## hexagonal Zr (10-10) contact to cubic Bi12GeO20 (100)
r²SCAN+rVV10 with HSE06 band edges results
remark: this method failed a lab check: a barrier's change between two metals on one substrate
electron barrier: 0.732 eV
hole barrier: 2.64 eV

## Fm-3m Ag(111) on P63/mcm Ta5N6(0001)
r²SCAN+rVV10 results
work of separation: 2.25 J/m²
shortest distance across: 2.89 Å
contact potential: 0.428 eV

## F-43m LiZnN(110) on Fd-3m Ge(110)
r²SCAN+rVV10 with HSE06 band edges results
valence offset (film less substrate): -1.40 eV
conduction offset (film less substrate): -0.171 eV

## rhombohedral Sr3V2O8 (01-12)/cubic SrO (100)
r²SCAN+rVV10 results
work of separation: 0.715 J/m²
shortest distance across: 2.44 Å
interface dipole: 0.302 eV

## Au (111)/Li2O (111) (antifluorite type) stack
r²SCAN+rVV10 results
remark: this method failed a lab check: a work of adhesion's change between two substrates
work of separation: 0.680 J/m²
work of adhesion (at most twice the metal's surface energy): 0.683 J/m²
contact angle: 116 degrees

## P6322 CaTa4O11(11-20) on Fdd2 Sr3P4(110)
r²SCAN+rVV10 with HSE06 band edges results
valence offset (film less substrate): -3.81 eV
conduction offset (film less substrate): -0.356 eV

## tetragonal TiAl (110) contact to rhombohedral KLuS2 (0001)
r²SCAN+rVV10 with HSE06 band edges results
remark: this method failed a lab check: a barrier's change between two metals on one substrate
electron barrier: 3.05 eV
hole barrier: 0.236 eV

## K in contact with Si (111)
r²SCAN with HSE06 band edges results
electron barrier: 0.855 eV
hole barrier: 0.264 eV
measured: K on Si: Schottky barrier for electrons 0.73 eV ((111) face, 80 K, n-type Si, polycrystalline metal, UHV cleaved, C-V)

## orthorhombic InGaN2 (010) [wurtzite (10-10)]/orthorhombic BaSiO3 (001), fit 2
r²SCAN+rVV10 results
work of separation: 1.43 J/m²
shortest distance across: 2.16 Å
interface dipole: 1.69 eV

## cubic Al (100) contact to tetragonal ZnGa2S4 (100)
r²SCAN+rVV10 with HSE06 band edges results
remark: this method failed a lab check: a barrier's change between two metals on one substrate
electron barrier: 1.40 eV
hole barrier: 2.17 eV

## tetragonal LaCuOS (001)/cubic InAs (100)
r²SCAN+rVV10 results
work of separation: 1.22 J/m²
shortest distance across: 2.25 Å
interface dipole: 1.10 eV

## cubic Si (110)/cubic Sc2O3 (110)
r²SCAN+rVV10 with HSE06 band edges results
valence offset (film less substrate): 3.55 eV
conduction offset (film less substrate): -1.02 eV

## monoclinic TaAs2 (100) contact to trigonal CaZn2P2 (0001)
r²SCAN+rVV10 with HSE06 band edges results
remark: this method failed a lab check: a barrier's change between two metals on one substrate
electron barrier: 0.883 eV
hole barrier: 0.613 eV

## Si0.0625Ge0.9375/Si0.9375Ge0.0625 on Si(001)
HSE06 with spin–orbit coupling results
electron barrier from the first layer into the second: -0.344 eV
hole barrier from the first layer into the second: 0.919 eV
calculated first layer's gap: 0.498 eV
calculated second layer's gap: 1.07 eV

## Aea2 Si2CN4(100) on Fm-3m GeTe(110)
r²SCAN+rVV10 results
work of separation: 0.593 J/m²
shortest distance across: 1.92 Å
interface dipole: 0.670 eV

## Pt (001)/BaO (110) (rock salt type) stack
r²SCAN+rVV10 results
remark: this method failed a lab check: a work of adhesion's change between two substrates
work of separation: 1.63 J/m²
work of adhesion (at most twice the metal's surface energy): 1.63 J/m²
contact angle: 110 degrees